Calculated properties

| crystal | method | remark | result |
|---|---|---|---|
| Ta on W's site in free-standing monolayer 2H-WS2 | r2SCAN+rVV10 | not checked against measurements | formation energy when neutral (from bcc Ta and bcc W) -0.57 eV |
| Mo-substitutional Ir in freestanding ML 2H-MoTe2 | r2SCAN+rVV10 | a lower bound, as the guest's own compounds aren't counted; not checked against measurements | formation energy when neutral (Mo-rich, with Ir from fcc Ir) 1.69 eV; formation energy when neutral (Te-rich, with Ir from fcc Ir) 1.03 eV |
| S-substitutional Ga in freestanding ML 2H-MoS2 | HSE06 | a lower bound, as the guest's own compounds aren't counted; not checked against measurements | formation energy when neutral (Mo-rich, with Ga from solid Ga) 1.77 eV; formation energy when neutral (S-rich, with Ga from solid Ga) 3.23 eV |
| Zn on B's site in free-standing monolayer h-BN | r2SCAN+rVV10 | depends on the cell's size; a lower bound, as the guest's own compounds aren't counted; not checked against measurements | formation energy when neutral (B-rich, with Zn from hcp Zn) 6.83 eV; formation energy when neutral (N-rich, with Zn from hcp Zn) 4.14 eV |